Computed values

crystal & space group & theory & result \\
\hline
NpNa$_{4}$Sb$_{3}$Te$_{8}$ & R-3m & r2SCAN+rVV10 & absolute value of the spin moment μ$_{S}$ at the Np site (SOC included) 3.68 μ_B \\
RhAcRbO$_{3}$ & C2/m & r2SCAN & absolute value of the spin moment μ$_{S}$ at the Rh site (SOC included) 0.56 μ_B \\
Na2Tl3PuO6 & C2/m & r2SCAN+U & absolute value of the spin moment μ$_{S}$ at the Pu site (SOC included) 1.15 μ_B \\
RhRuMnSb & F-43m & r2SCAN & absolute value of the spin moment μ$_{S}$ at the Mn site (SOC included) 3.92 μ_B; absolute value of the spin moment μ$_{S}$ at the Ru site (SOC included) 0.53 μ_B; absolute value of the spin moment μ$_{S}$ at the Rh site (SOC included) 0.53 μ_B; total spin magnetic moment with spin-orbit coupling 5.01 μB per formula unit \\
SrAc3Fe4O12 & Amm2 & r2SCAN+U & absolute value of the spin moment μ$_{S}$ at the Fe site (SOC included) 3.80 μ_B \\
CuNa$_{4}$PoO$_{6}$ & C2/c & r2SCAN & absolute value of the spin moment μ$_{S}$ at the Cu site (SOC included) 0.63 μ_B \\
PtNi$_{6}$Sb & P-6m2 & r2SCAN & absolute value of the spin moment μ$_{S}$ at the Ni site (SOC included) 0.53 μ_B; absolute value of the spin moment μ$_{S}$ at the Pt site (SOC included) 0.29 μ_B; total spin magnetic moment with spin-orbit coupling 3.24 μB per formula unit \\
Rb3Y2PuSe6 & C2/m & r2SCAN+rVV10 & absolute value of the spin moment μ$_{S}$ at the Pu site (SOC included) 4.65 μ_B; total spin magnetic moment with spin-orbit coupling 4.86 μB per formula unit \\